Simulation summary

Calculations on dissociation of adsorbed Al(C<sub>2</sub>H<sub>5</sub>) into adsorbed Al and adsorbed C<sub>2</sub>H<sub>5</sub> on Al-terminated Ni<sub>2</sub>Al<sub>3</sub>(10-11) with optB88-vdW//rev-vdW-DF2 (remark: the same calculation in rev-vdW-DF2 missed its lab check; the barrier may be too low, as DFT didn't follow the whole path) yield a forward barrier E<sub>a</sub>,fwd, referenced to the adsorbed reactant of 0.75 eV.
With rev-vdW-DF2, we obtain for CH<sub>3</sub>CCHCCH<sub>2</sub>(a) → CH<sub>2</sub>CCHC(a) + CH<sub>3</sub>(a), CoSi<sub>2</sub>(110), Co/Si termination (remark: this method missed its lab check) a forward barrier E<sub>a</sub>,fwd, referenced to the adsorbed reactant of 1.66 eV.
Calculations on the splitting of surface-bound Si<sub>3</sub>H<sub>8</sub> into adsorbed SiH<sub>3</sub>SiHSiH<sub>3</sub> and one hydrogen adatom on the silicon-terminated (112) face of tetragonal MoSi<sub>2</sub> precovered with 8.1 chlorine atoms per square nanometer (slab area 1.24 × 10⁻¹⁴ cm² per cell) with optB88-vdW//rev-vdW-DF2 (remark: the same calculation in rev-vdW-DF2 missed its lab check on clean surfaces' barriers; the surface itself rearranges; the layer has a lower arrangement that the search missed; the layer rearranges into a higher form than its reference, and a lower one may exist; may include a further rebuilding of the surface) yield a forward barrier E<sub>a</sub>,fwd, referenced to the adsorbed reactant of 2.01 eV.
With r²SCAN+rVV10//rev-vdW-DF2, we obtain for the reaction Rh(MeCp)(chd)* → Rh(cyclo[C(CH2)CHCHCHCH])(chd)* + H* on Rh(111) precovered with 5.7 NH per nm² (1.57 nm² cell, chd: 1,3-cyclohexadiene) (remark: the same calculation in rev-vdW-DF2 missed its lab check on clean surfaces' barriers; the barrier may be far too high, as the path may not begin at the reactant's lowest pose; the slab's lower magnetic state isn't used) a forward barrier E<sub>a</sub>,fwd, referenced to the adsorbed reactant of 0.87 eV.
With RPBE//rev-vdW-DF2, we obtain for the elementary step CH<sub>3</sub>O* + * → CH<sub>3</sub>* + O* on Ir(100) a forward barrier E<sub>a</sub>,fwd, referenced to the adsorbed reactant of 1.70 eV.
Calculations on the splitting of surface-bound SiH<sub>2</sub>Cl<sub>2</sub> into surface-bound SiHCl<sub>2</sub> and H on the Ni/Si-terminated (111) face of NiSi already carrying 8.6 CO adsorbates per square nanometer (slab area 1.16 × 10⁻¹⁴ cm² per cell) with r²SCAN+rVV10//rev-vdW-DF2 (remark: the same calculation in rev-vdW-DF2 missed its lab check on clean surfaces' barriers; the surface itself rearranges; the barrier may be too high, as the path starts above the reactants' lowest state) yield a forward barrier E<sub>a</sub>,fwd, referenced to the adsorbed reactant of 1.47 eV.
With optB88-vdW//rev-vdW-DF2, we obtain for SiIOCH(CH<sub>3</sub>)<sub>2</sub>(a) → CH<sub>3</sub>CH(CH<sub>3</sub>)O(a) + SiI(a), Ti<sub>5</sub>Si<sub>3</sub>(0001), Si/Ti termination (remark: the same calculation in rev-vdW-DF2 missed its lab check; the program warned about an electronic state; the barrier may be too low, as DFT didn't follow the whole path) a forward barrier E<sub>a</sub>,fwd, referenced to the adsorbed reactant of 0.53 eV.
Calculations on the reaction CNH2* → NH2* + C* on Sc/Si-terminated ScSi(010) (axes c < a < b) with rev-vdW-DF2 (remark: this method missed its lab check) yield a forward barrier E<sub>a</sub>,fwd, referenced to the adsorbed reactant of 0.88 eV.
Calculations on the reaction SiCH3* → CH3* + Si* on Si-terminated HfSi(210) (axes b < c < a) with optB88-vdW//rev-vdW-DF2 (remark: the same calculation in rev-vdW-DF2 missed its lab check) yield a forward barrier E<sub>a</sub>,fwd, referenced to the adsorbed reactant of 0.68 eV.
With rev-vdW-DF2, we obtain for CHNH<sub>2</sub>(a) → NH<sub>2</sub>(a) + CH(a), RuAl(110), Al/Ru termination (remark: this method missed its lab check) a forward barrier E<sub>a</sub>,fwd, referenced to the adsorbed reactant of 0.44 eV.
With RPBE//rev-vdW-DF2, we obtain for the dissociation of adsorbed TiF<sub>3</sub> into adsorbed TiF<sub>2</sub> and F on Si/Ti-terminated C54 TiSi<sub>2</sub>(131) (a < b < c setting) a forward barrier E<sub>a</sub>,fwd, referenced to the adsorbed reactant of 1.04 eV.
With RPBE//rev-vdW-DF2, we obtain for adsorbed AlClI<sub>2</sub> → adsorbed AlClI + adsorbed I on η2-CuAl(001) with Al/Cu termination, lattice axes labelled so that b < c < a a forward barrier E<sub>a</sub>,fwd, referenced to the adsorbed reactant of 0.33 eV and a saddle-point energy with respect to the gaseous reactant of -1.11 eV.
With RPBE//rev-vdW-DF2, we obtain for the splitting of surface-bound SiH<sub>2</sub>Cl<sub>2</sub> into adsorbed SiHCl<sub>2</sub> and one hydrogen adatom on the silicon-terminated (112) face of tetragonal WSi<sub>2</sub> precovered with 14.5 oxygen atoms per square nanometer (slab area 1.24 × 10⁻¹⁴ cm² per cell) (remark: the surface itself rearranges; it may split as it lands; the layer has a lower arrangement that the search missed; the barrier may be too high, as the path starts above the reactants' lowest state; the layer rearranges into a higher form than its reference, and a lower one may exist; may include a further rebuilding of the surface; the reactant is unbound in this method, so this means little) a forward barrier E<sub>a</sub>,fwd, referenced to the adsorbed reactant of 2.83 eV.
With rev-vdW-DF2, we obtain for the surface reaction SiCl<sub>4</sub>* → SiCl<sub>3</sub>* + Cl* on nickel-terminated δ-Ni<sub>2</sub>Si(100) (axes b < a < c) precovered with 13.4 silicon atoms/nm² (slab area 1.05 × 10⁻¹⁴ cm² per cell) (remark: this method missed its lab check on clean surfaces' barriers; the saddle is mainly another motion than the bond's breaking) a forward barrier E<sub>a</sub>,fwd, referenced to the adsorbed reactant of 0.50 eV and a saddle-point energy with respect to the gaseous reactant of 0.06 eV.
Calculations on the reaction Ni(CH2CHCH2)2* → Ni(CH2CHCH2)(CH2CCH2)* + H* on Si-terminated NiSi2(111) precovered with 15.6 Si per nm² (1.15 nm² cell) with RPBE//rev-vdW-DF2 (remark: the barrier may be too low, as DFT didn't follow the whole path) yield a forward barrier E<sub>a</sub>,fwd, referenced to the adsorbed reactant of 1.61 eV, a saddle-point energy with respect to the gaseous reactant of 1.07 eV and a transition-state destabilisation relative to the clean surface, both energies referenced to the gas (positive = less stable) of 1.18 eV.
With optB88-vdW//rev-vdW-DF2, we obtain for CH<sub>3</sub>CH<sub>2</sub>OH* dissociating to CH<sub>3</sub>CH<sub>2</sub>O* + H* on Ru(0001) at 3.1 Me-amd/nm² (1.59 nm² cell, Me-amd: N,N'-dimethylacetamidinate) (remark: the same calculation in rev-vdW-DF2 missed its lab check on clean surfaces' barriers) a forward barrier E<sub>a</sub>,fwd, referenced to the adsorbed reactant of 0.78 eV and an E<sub>a</sub>,rev (from separately adsorbed products) of 1.02 eV.
Calculations on the elementary step MoF<sub>6</sub>* → MoF<sub>5</sub>* + F* on O-covered Mo(110) with 10.7 preadsorbed O atoms per nm² (slab area 1.12 × 10⁻¹⁴ cm² per cell) with r²SCAN+rVV10//rev-vdW-DF2 (remark: the same calculation in rev-vdW-DF2 missed its lab check on clean surfaces' barriers; the layer rearranges into a higher form than its reference, and a lower one may exist; an adsorbed state may be short-lived; the layer has a lower arrangement that the search missed) yield a forward barrier E<sub>a</sub>,fwd, referenced to the adsorbed reactant of 0.26 eV.
With r²SCAN+rVV10//rev-vdW-DF2, we obtain for the reaction Al(C2H5)2(EtCp)* → Al(C2H5)2* + (EtCp)* on Al/Ir-terminated IrAl(110) (remark: the same calculation in rev-vdW-DF2 missed its lab check; an adsorbate's ring lies on the surface, and has nearly left its metal) a forward barrier E<sub>a</sub>,fwd, referenced to the adsorbed reactant of 0.81 eV.
Calculations on the reaction SiHCl3* → SiHCl2* + Cl* on Co/Si-terminated CoSi(100) precovered with 0.6 iPr-dad per nm² (1.56 nm² cell, iPr-dad: 1,4-diisopropyl-1,4-diazabutadiene) with optB88-vdW//rev-vdW-DF2 (remark: the same calculation in rev-vdW-DF2 missed its lab check on clean surfaces' barriers) yield a forward barrier E<sub>a</sub>,fwd, referenced to the adsorbed reactant of 0.52 eV, an E<sub>a</sub>,rev (from separately adsorbed products) of 0.75 eV and a saddle-point energy with respect to the gaseous reactant of -1.30 eV.
Calculations on the reaction SiH3N(CH3)2* → N(CH3)2* + SiH3* on Si-terminated PtSi(011) (axes b < a < c) precovered with 5.1 F per nm² (slab area 1.58 × 10⁻¹⁴ cm² per cell) with RPBE//rev-vdW-DF2 (remark: the surface itself rearranges; the layer rearranges into a higher form than its reference, and a lower one may exist) yield a forward barrier E<sub>a</sub>,fwd, referenced to the adsorbed reactant of 1.51 eV.
Calculations on the reaction ScCp3* → Sc(cyclo[CCHCHCHCH])Cp2* + H* on Al/Sc-terminated Al3Sc(111) precovered with 6.9 CH3 per nm² (slab area 2.03 × 10⁻¹⁴ cm² per cell) with RPBE//rev-vdW-DF2 (remark: the surface itself rearranges; the layer rearranges into a higher form than its reference, and a lower one may exist; the reactant is unbound in this method, so this means little) yield a forward barrier E<sub>a</sub>,fwd, referenced to the adsorbed reactant of 2.34 eV.
With optB88-vdW//rev-vdW-DF2, we obtain for MoP(PF<sub>3</sub>)<sub>2</sub>* decomposition to Mo(PF<sub>3</sub>)<sub>2</sub>* + P* over Mo/N-terminated β-Mo<sub>2</sub>N(001) (remark: the same calculation in rev-vdW-DF2 missed its lab check; the saddle has no imaginary mode on a rigid slab) a forward barrier E<sub>a</sub>,fwd, referenced to the adsorbed reactant of 0.07 eV.
Calculations on the reaction Ni(acac)* → Ni* + acac* on Al-terminated NiAl(100) (acac: acetylacetonate) with r²SCAN+rVV10//rev-vdW-DF2 (remark: the same calculation in rev-vdW-DF2 missed its lab check; the saddle is mainly another motion than the bond's breaking) yield a forward barrier E<sub>a</sub>,fwd, referenced to the adsorbed reactant of 0.27 eV.
With r²SCAN+rVV10//rev-vdW-DF2, we obtain for splitting of chemisorbed C<sub>2</sub>H<sub>5</sub> into adsorbed C<sub>2</sub>H<sub>4</sub> and a hydrogen adatom on Si-terminated Mo<sub>5</sub>Si<sub>3</sub>(110) (remark: the same calculation in rev-vdW-DF2 missed its lab check) a forward barrier E<sub>a</sub>,fwd, referenced to the adsorbed reactant of 1.22 eV.
Calculations on the reaction Al(N(CH3)2)2(Me-amd)* → Al(N(CH3)2)2* + Me-amd* on Al/Cu-terminated θ-CuAl2(101) (Me-amd: N,N'-dimethylacetamidinate) with optB88-vdW//rev-vdW-DF2 (remark: the same calculation in rev-vdW-DF2 missed its lab check; the surface itself rearranges) yield a forward barrier E<sub>a</sub>,fwd, referenced to the adsorbed reactant of 0.62 eV and a saddle-point energy with respect to the gaseous reactant of -1.75 eV.
Calculations on the reaction SiHCl<sub>3</sub>* → SiHCl<sub>2</sub>* + Cl* on Ru/Si-terminated CsCl-type RuSi(110) with 16.5 Ru per nm² preadsorbed (slab area 0.97 × 10⁻¹⁴ cm² per cell) with rev-vdW-DF2 (remark: this method missed its lab check on clean surfaces' barriers; the program warned about an electronic state; an adsorbed state may be short-lived; it may split as it lands; the saddle is mainly another motion than the bond's breaking; further bonds break past the saddle) yield a forward barrier E<sub>a</sub>,fwd, referenced to the adsorbed reactant of 0.11 eV.
With optB88-vdW//rev-vdW-DF2, we obtain for H loss from Ta(CH<sub>3</sub>O)(NH<sub>3</sub>)* to give Ta(CH<sub>3</sub>O)(NH<sub>2</sub>)* and H* on the N-terminated (10-11) facet of epsilon-TaN (remark: the same calculation in rev-vdW-DF2 missed its lab check) a forward barrier E<sub>a</sub>,fwd, referenced to the adsorbed reactant of 0.54 eV.
Calculations on the reaction AlH3(N(CH3)3)* → AlH3* + N(CH3)3* on Al-terminated D023-ZrAl3(110) with r²SCAN+rVV10//rev-vdW-DF2 (remark: the same calculation in rev-vdW-DF2 missed its lab check) yield a forward barrier E<sub>a</sub>,fwd, referenced to the adsorbed reactant of 0.83 eV and a saddle-point energy with respect to the gaseous reactant of -1.09 eV.
With r²SCAN+rVV10//rev-vdW-DF2, we obtain for the reaction Si<sub>2</sub>Cl<sub>6</sub>* → 2 SiCl<sub>3</sub>* on Si-terminated TaSi<sub>2</sub>(10-12) precovered with 11.8 Si per nm² (slab area 1.53 × 10⁻¹⁴ cm² per cell) (remark: the same calculation in rev-vdW-DF2 missed its lab check on clean surfaces' barriers) a forward barrier E<sub>a</sub>,fwd, referenced to the adsorbed reactant of 1.72 eV, a saddle-point energy with respect to the gaseous reactant of 1.05 eV and a transition-state destabilisation relative to the clean surface, both energies referenced to the gas (positive = less stable) of 0.68 eV.
Calculations on loss of a C atom from COH* to the Hf/N-terminated HfN(100) surface, leaving OH* + C* with optB88-vdW//rev-vdW-DF2 (remark: the same calculation in rev-vdW-DF2 missed its lab check) yield a forward barrier E<sub>a</sub>,fwd, referenced to the adsorbed reactant of 0.04 eV.
With optB88-vdW//rev-vdW-DF2, we obtain for the step TaCl* → Ta* + Cl* on the Al-terminated Al<sub>3</sub>Ta(110) surface with an Al precoverage of 17.2 nm⁻² (slab area 1.4 × 10⁻¹⁴ cm² per cell) (remark: the same calculation in rev-vdW-DF2 missed its lab check on clean surfaces' barriers; the surface itself rearranges; a lower path, on which other bonds change too, may exist) a forward barrier E<sub>a</sub>,fwd, referenced to the adsorbed reactant of 1.46 eV.
With RPBE//rev-vdW-DF2, we obtain for the dissociation of adsorbed SiClF<sub>3</sub> into adsorbed SiClF<sub>2</sub> and adsorbed F on the Si-terminated (021) surface of ZrSi<sub>2</sub> (c < a < b setting) (remark: the saddle is mainly another motion than the bond's breaking; the reactant is unbound in this method, so this means little) a forward barrier E<sub>a</sub>,fwd, referenced to the adsorbed reactant of 0.65 eV.